{"compound": "CaYZn2Ga4", "space_group": "Amm2", "method": "r²SCAN+SOC", "cell volume per atom [Å³/atom]": 19}